{"formula": "Mg2ZnO3", "sg": "P3m1, #156", "case": "at 3 GPa", "xc": "PBEsol", "calculated Eg [eV]": 1.99}
{"formula": "MgCd3S2Se2", "sg": "R3m", "case": "at 6 GPa", "xc": "vdW-DF3-opt1", "mean atomic volume [A^3/atom]": 23.9}
{"formula": "Ti6PtGa", "sg": "Pm-3, #200", "xc": "r2SCAN", "EPC constant λ": 0.476, "conduction-electron mean free path at room temperature [nm]": 2.305}
{"formula": "Ti3InB", "sg": "Pm-3m, #221", "xc": "mBEEF", "DOS near EF (about ±0.2 eV) [states/eV per atom]": 0.670}
{"formula": "Ca2Se3", "sg": "I4_1md, #109", "xc": "PET-OMat-S (machine-learned potential)", "heat of formation [eV atom⁻¹]": -1.44}
{"formula": "SrTe", "sg": "Pm-3m, #221", "case": "at the lattice parameters of BaTe", "xc": "PBEsol", "remark": "without LO-TO splitting", "highest-frequency Γ mode without LO–TO splitting [cm⁻¹]": 47}
{"formula": "Co2FeGa", "sg": "P4/mmm", "xc": "r2SCAN", "total magnetic moment per atom [μB per atom]": 1.28, "expt.": "Co2FeGa (Fm-3m): saturation moment per atom 1.3 μB (low temperature compared to Tc, SQUID magnetometry)"}
{"formula": "Nb2MoRu4Rh", "sg": "P4/mmm, #123", "xc": "HSE06", "heat of formation [eV atom⁻¹]": -0.17}
{"formula": "NbNi6Al", "sg": "P-6m2, #187", "xc": "PBEsol", "lowest Γ-point phonon frequency excluding acoustic modes (imaginary reported as negative) [cm⁻¹]": 133.4}
{"formula": "YPdAl5", "sg": "P4/mmm", "xc": "PBEsol", "remark": "without LO-TO splitting", "highest-frequency Γ mode without LO–TO splitting [cm⁻¹]": 330}
{"formula": "ordered SnSe0.75Te0.25", "sg": "R-3m, #166", "xc": "r2SCAN", "heat of formation [eV atom⁻¹]": -0.37}
{"formula": "RbAuSe2O8", "sg": "P-1, #2", "xc": "LDA", "heat of formation [eV atom⁻¹]": -0.98}
{"formula": "RhRu", "sg": "Pm-3m", "xc": "HSE12", "remark": "doubtful; without LO-TO splitting", "highest-frequency Γ mode without LO–TO splitting [cm⁻¹]": 144}
{"formula": "MgHfRuRh", "sg": "F-43m", "xc": "PBEsol", "remark": "without LO-TO splitting", "highest-frequency Γ mode without LO–TO splitting [cm⁻¹]": 308}
{"formula": "CaSbO2Cl", "sg": "P21/m", "case": "+2% biaxial strain in the (001) plane, other dimensions held", "xc": "PBEsol", "lowest Γ-point phonon frequency excluding acoustic modes (imaginary reported as negative) [cm⁻¹]": 75.71, "mean clamped-ion dielectric constant": 3.942, "static refractive index n(0) averaged over directions": 1.985}
{"formula": "ordered Cs0.25Na0.25K0.5I", "sg": "P2/m, #10", "xc": "LDA", "calculated Eg [eV]": 3.43}
{"formula": "ordered Ga0.5Al0.5Sb", "sg": "R3m, #160", "xc": "optB88-vdW", "calculated Eg [eV]": 0.20}
{"formula": "AgAu5In2", "sg": "I4/mmm, #139", "xc": "PBEsol", "DOS near EF (about ±0.2 eV) [states/eV per atom]": 0.308}
{"formula": "ordered Mg0.5Cd0.5At2", "sg": "I4_1/a, #88", "xc": "rVV10", "mean atomic volume [A^3/atom]": 43.7}
{"formula": "BaCoSiO6", "sg": "P312, #149", "xc": "HSE12s", "remark": "not the ground state", "total magnetic moment per atom [μB per atom]": 0.33}
{"formula": "RbNaMgO2", "sg": "C2/c, #15", "case": "(001)-plane biaxial strain: +1.5%", "xc": "MACE-MPA-0 (machine-learned potential)", "mean atomic volume [A^3/atom]": 16.8}
{"formula": "CdSnGeO4", "sg": "Pmc21", "xc": "MACE-MPA-0 (machine-learned potential)", "remark": "doubtful: it relaxed to a cell whose proportions differ from the given one's by over 8%", "GH [GPa]": 33.33, "isotropic Young's modulus in the Voigt–Reuss–Hill (VRH) scheme [GPa]": 87.47, "Poisson's ratio (Hill)": 0.312, "polycrystalline longitudinal sound velocity [km s⁻¹]": 4.372, "transverse wave speed cT in a polycrystalline solid [km s⁻¹]": 2.285, "Debye temperature from elastic wave velocities [K]": 318.3}
{"formula": "Zr2N2Se", "sg": "P6_3/mmc, #194", "xc": "HSE06", "mean atomic volume [A^3/atom]": 15.1}
{"formula": "NbTi3Si4", "sg": "Pmm2, #25", "xc": "r2SCAN", "DOS near EF (about ±0.2 eV) [states/eV per atom]": 0.437}